DFT results

We ran ωB97M-V/C-PCM//B3LYP-D4 with no outer waters and a literature proton hydration energy on the aqueous equilibrium [Al(C3H3O4)(H2O)4]²⁺ ⇌ [Al(C3H2O4)(H2O)4]⁺ + H⁺ (ligand, in any protonation state: malonate) (remark: the same calculation in ωB97M-V/SMD missed its lab check) and found that its pKa value at 25 °C is -9.2.

When the aqueous equilibrium HS⁻ ⇌ S²⁻ + H⁺ (ligand, in any protonation state: sulfide) is calculated with r2SCAN-D4/SMD//B3LYP-D4 with 12 explicit outer waters (remark: the method's mean absolute error on like measurements is 2.0 log units), the pKa value at 25 °C is 17.2.

We ran ωB97M-V/SMD//B3LYP-D4 with 12 explicit outer waters plus a DLPNO-CCSD(T) correction found without them on [Pd(OH)₃(H₂O)₃]⁺(aq) = [Pd(OH)₄(H₂O)₂](aq) + H⁺(aq) (remark: the same calculation in ωB97M-V/SMD missed its lab check; the method's mean absolute error on like measurements is 1.9 log units) and found that its pKa value at 25 °C is 4.7.

When H⁺ dissociation from aqueous [Ge(H₃SiO₄)(OH)₄]⁻ to form [Ge(H₂SiO₄)(OH)₄]²⁻ (ligand, in any protonation state: silicate) is calculated with r2SCAN-D4/SMD//B3LYP-D4 with no outer waters and a literature proton hydration energy (remark: the same calculation in ωB97M-V/SMD missed its lab check; the method's mean absolute error on like measurements is 4.0 log units), the pKa value at 25 °C is 16.9.

When [Cr(OH)₂(H₂O)₄]⁺(aq) = [Cr(OH)₃(H₂O)₃](aq) + H⁺(aq) is calculated with r2SCAN-D4/SMD//B3LYP-D4 with no outer waters and a literature proton hydration energy (remark: the same calculation in ωB97M-V/SMD missed its lab check; the method's mean absolute error on like measurements is 4.0 log units), the pKa value at 25 °C is 7.0.

When the reaction [ZrCl₂(OH)₂(H₂O)₂](aq) ⇌ [ZrCl₂(OH)₃(H₂O)]⁻(aq) + H⁺(aq) is calculated with PBE0-D3(BJ)/SMD//B3LYP-D4 with no outer waters and a literature proton hydration energy (remark: the same calculation in ωB97M-V/SMD missed its lab check; the method's mean absolute error on like measurements is 4.1 log units), the pKa value at 25 °C is 6.1.

We ran PBE0-D3(BJ)/SMD//B3LYP-D4 with 12 explicit outer waters on the acid dissociation [In(OH)(H₂O)₅]²⁺ ⇌ [In(OH)₂(H₂O)₄]⁺ + H⁺ in water (remark: the same calculation in ωB97M-V/SMD missed its lab check; the method's mean absolute error on like measurements is 2.2 log units) and found that its pKa value at 25 °C is 1.4.

When [Ru(C₂O₄)(H₂O)₄]⁺(aq) = [Ru(C₂O₄)(OH)(H₂O)₃](aq) + H⁺(aq) (ligand, in any protonation state: oxalate) is calculated with ωB97M-V/SMD//B3LYP-D4 with 12 explicit outer waters (remark: this method missed its lab check; the method's mean absolute error on like measurements is 1.6 log units), the pKa value at 25 °C is 4.2 and the Δ_rG° at 25 °C is 23.8 kJ mol⁻¹.